First-principles data

According to GGA-PBEsol, orthorhombic calcium chloride (space group No. 58) has a theoretical energy band gap of 5.38 eV. Experimentally, it has a band gap of 10.5 eV (single crystal, XPS and quantum yield). According to GGA-PBE, the (0001) surface of ilmenite NiTiO3 (space group R-3) (18.4 Å film) has a specific surface energy of 1.39 J/m2. According to HSE, Ti_Zr in trigonal HfZrS₄ (space group No. 164) (1 in every 9 substituted) has a theoretical largest spacing between adjacent energy levels near the Fermi level of 1.424 eV and a theoretical highest occupied to lowest unoccupied eigenvalue gap of 1.424 eV. At the MACE-MPA-0 (machine-learned potential) level, a neutral Hf-on-Ni antisite in HfNi4As2 (space group P42/mnm) (28-atom cell, from the pure elements) shows a ΔEf of 0.24 eV. At the LDA level, Se_Sn⁰ (next to 6 Se) in trigonal SnMoS₂Se₂ (space group No. 156) (periodic cell with 36 atoms) shows a near-Fermi-level density of states (DOS, window half-width ≈ 0.4 eV) of 0.207 states/eV per atom. At the GGA-PBE level, a (110) slab of B2 PtAl (8.7 Å thick) shows a near-Fermi-level density of states (DOS, window half-width ≈ 0.2 eV) of 0.370 states/eV per atom. According to MACE-MPA-0 (machine-learned potential), monoclinic Ge₃SiO₈ (space group No. 5) has a formation enthalpy of -2.08 eV atom⁻¹. According to LDA, tetragonal TaNiAl₂ (space group No. 119) has a near-Fermi-level density of states (DOS, window half-width ≈ 0.2 eV) of 0.791 states/eV per atom and an average vF of 3.203 10⁵ m/s.